DFT results

amorphous SiO2 with 4.1×10¹⁴ OH/cm², reaction O-H* + Hf(NMe2)4 → O-Hf(NMe2)3* + HNMe2 (Hf(NMe2)4 = tetrakis(dimethylamido)hafnium) at a full inhibitor layer of 2,2,6,6-tetramethyl-3,5-heptanedione (enol) (bound by Hthd + OH* → C11H19O2* + H2O; 1.4 per nm²), less one molecule per cell,, 1.45 nm² cell; ωB97M-V//r2SCAN+rVV10 (remark: not checked against measurements; one patch of a glass that a learned potential made; other bonds change too; the slab has a lower form); reaction energy before product desorption, relative to the separated reactants -3.90 eV; E(separated products) − E(separated reactants) -1.78 eV
amorphous phase of In-Ga-Zn-O with 4:1:1 cation stoichiometry, O atom (bonded to 3 In and 1 Ga; to 2 In and 1 Ga without the defect; 3.38 Å from the defect) at an O vacancy (charge 0; the missing O was bonded to 2 In and 1 Ga; nearest metals In at 1.6 Å, In at 1.8 Å, Ga at 2.8 Å, In at 3.2 Å and In at 3.9 Å); LAK on r2SCAN geometries (remark: such values missed their lab check; a learned potential made the glass; includes a lasting rearrangement of the glass); C_Q(¹⁷O) -3.54 MHz
bare W(110), reaction WCl5 → WCl5* (between the inhibitors) at a full inhibitor layer of butanethiol (bound by BuSH → C4H9* + S* + ½ H2; 2.7 per nm²), 1.48 nm² cell; optB88-vdW//r2SCAN+rVV10 (remark: not checked against measurements; the adsorbed precursor is ionized, so this holds only at about one per cell; the inhibitors move aside, over an unknown barrier; the top may be a constrained point on the way into the layer); activation barrier from the adsorbed state 0.33 eV
(-111)-oriented monoclinic HfO2 after surface hydroxylation (2.3 × 10¹⁴ terminal and 2.3 × 10¹⁴ bridging OH groups/cm²), O atom (bonded to P, and to Hf of the surface) of intact adsorbed BuPO3H2, coverage 0.76 per nm²; PBEsol ΔSCF on r2SCAN+rVV10 geometries (remark: not checked against measurements; at best metastable, as a reacted form is lower); core-level O 1s binding-energy shift (relative to O bonded to P in gaseous BuPO3H2) -0.36 eV
N2H4* on Rh(111) at an acac precoverage of 1.9 nm⁻², 1.57 nm² cell, acac: acetylacetonate; r2SCAN+rVV10//rev-vdW-DF2 (remark: the same calculation in rev-vdW-DF2 missed its lab check on clean surfaces; the slab's lower magnetic state isn't used); binding energy to the surface (negative if bound) -2.32 eV
low-density a-InGaZnO4 (ρ = 4.75 g/cm³), O atom (bonded to 1 In, 1 Ga and 1 Zn at 1.83 to 2.09 Å), defect-free, quenched sample 3; DFT (r2SCAN) (remark: such values missed their lab check; a learned potential made the glass); C_Q(¹⁷O) 4.37 MHz; asymmetry parameter η of the electric field gradient tensor 0.68
β-Si3N4 (P63/m), Cr on Si's site, charge -2, spin 2, about Cs symmetry, nucleus: N with 2 Si at 1.64 Å and 1 Cr at 2.00 Å, 2.0 Å from the atom with the most spin, mean of 2 alike; PBEsol on HSE06 geometries; ¹⁴N isotropic hyperfine coupling constant -1.27 MHz; ¹⁴N anisotropic hyperfine constant b (A∥ = a + 2b) -0.30 MHz; e²Qq/h (¹⁴N) 0.94 MHz; spin density integrated over the atom's Voronoi cell 0.080 electrons
hydroxylated anatase TiO2(001) at a terminal OH coverage of 4.7 nm⁻², surface Ti atom (bonded to 4 O, and to O of the adsorbate; 1.5 Å below the adsorbate-free surface's top heavy atom) beside the adsorbed product of the step OH* + CF3COOH → O2CCF3* + H2O, coverage 0.78 per nm²; r2SCAN+rVV10 (remark: the real surface's full reconstruction is left out; the product may have lower forms); d_min(Ti–O) 1.75 angstrom; largest bonded Ti–O distance 1.99 angstrom; d(Ti–O_ads) 1.89 angstrom